DFT results

According to r²SCAN, Al_i in ZnInGaO4 (IGZO) (R3m) (ordered host, defect in charge state +3) has a distance between Al and its nearest O neighbour of 1.77 Å, a bond-stretching force constant k between Al and its nearest O neighbor of 14.0 eV/Å², an Al–O distance (2nd to 3rd nearest O atoms) of 1.84 Å, an Al–O stretching force constant for the 2nd to 3rd nearest O atoms of 8.4 eV/Å², a distance between Al and its 4th closest O neighbour of 1.90 Å and a k_stretch(Al–O) for the 4th nearest O of 4.0 eV/Å².